Computed values

We ran MACE-MPA-0 (machine-learned potential) on orthorhombic In2 Ir1 O6 (#58) and found that its lowest Γ-point phonon frequency excluding acoustic modes (imaginary reported as negative) is 57.66 cm^-1.
We ran vdW-DF3-opt1 on a monoclinic As1 Au1 Te1(100) slab (#12) (film thickness 11.5 Å) and found that its D(E) averaged from about 0.2 eV below to about 0.2 eV above EF is 0.158 states/eV per atom.
We ran MACE-MPA-0 (machine-learned potential) on BiS2 (C2/m) (remark: doubtful: it includes the strain energy of another functional's geometry) and found that its heat of formation is -0.26 eV per atom.
When FeCo2SiGe (Pmma) is calculated with PBEsol, the V/N is 11.8 Å³/atom.
We ran LDA on trigonal Mo2 S8 V1 W1 (#156) and found that its D(E) averaged from about 0.4 eV below to about 0.4 eV above EF is 0.216 states/eV per atom, its electron spin polarization in an energy window around EF is -3.71 % and its highest spin moment of any atom is 0.338 μB.
When a neutral C antisite on the N site in orthorhombic C1 N2 Ni1 (#63) (supercell of 32 atoms) is calculated with HSE06 (remark: doubtful), the total spin moment per cell is 1 μB.
When an orthorhombic Br1 Cl1 Pb1(110) slab (#62) (film thickness 5.9 Å) is calculated with PBEsol, the ionization potential (IP) is 6.56 eV.
We ran PBEsol on Pb4SnS4Te (I4mm) and found that its V/N is 27.6 Å³/atom.
We ran BEEF-vdW on monoclinic Fe1 Mn2 Ni2 (#12) (remark: doubtful: it includes the strain energy of another functional's geometry) and found that its energy of mixing ΔE_mix (reference states: Mn₂Fe₃ and Mn₂Ni₃, both in space group R3̄m) is -34.80 meV atom⁻¹.
We ran HSE06 on Pb substituting for Ag (next to 4 Ag, 5 Co and 3 Cu) in Co2Ag2Cu3 (Cm) (1 in 10) (remark: doubtful: the cells may be in different spin or electronic states, so their differences needn't come from the stated change) and found that its electron spin polarization in an energy window around EF is -14.75 %, its total spin moment per cell is 19.16 μB and its highest spin moment of any atom is 2.033 μB.
When IrPb4 (P4/nbm) is calculated with LAK, the D(E) averaged from about 0.4 eV below to about 0.4 eV above EF is 0.536 states/eV per atom.
When a substitutional Y impurity at the Ba site (site 2 of 2) in nine-layer rhombohedral BaRuO₃ (substituted fraction x = 1/6) is calculated with r²SCAN, the lattice parameter a is 5.735 Å, the unit-cell parameter c is 21.53 Å and the volume change per atom is -0.648 %.
We ran PBEsol on a neutral Se interstitial in trigonal Ca2 La1 Se3 (#164) (supercell of 24 atoms) and found that its D(E) averaged from about 0.4 eV below to about 0.4 eV above EF is 0.184 states/eV per atom.
When orthorhombic ordered Ga₀.₁₂₅Al₀.₈₇₅Sb (#25) is calculated with HSE06, the heat of formation is -0.28 eV per atom.
We ran MACE-MPA-0 (machine-learned potential) on tetragonal ordered MoGe₀.₅Si₁.₅ (#99) and found that its Hill-averaged shear modulus GH is 159.6 GPa, its polycrystalline Young's modulus (Hill) is 385.2 GPa, its elastic modulus C11 is 440.9 GPa, its elastic modulus C12 is 137.7 GPa, its elastic modulus C13 is 102.6 GPa and its elastic modulus C33 is 408.3 GPa.
We ran PBEsol on a neutral P antisite on the Sb site (next to 3 Ga and 1 In) in monoclinic Ga3 In2 P3 Sb2 (#8) (pure-element reservoirs, 30-atom supercell) and found that its E_f is -0.52 eV.